DFT results

We ran HSE06 on r2SCAN geometries on a Zn atom (bonded to 5 O; 2.57 Å from the defect) at interstitial H (charge -1; as a hydroxyl; nearest metals Zn at 2.4 Å, Zn at 2.6 Å, In at 2.8 Å, Zn at 3.2 Å and In at 3.3 Å) in amorphous InGaZnO4 of low density (5.53 g/cm³) (remark: such values missed their lab check; a learned potential made the glass; metals trap two of the electrons, and in HSE06 such forms are almost never as stable as charge +1) and found that its ⁶⁷Zn quadrupole coupling C_Q (eQV_zz/h) is 16.9 MHz.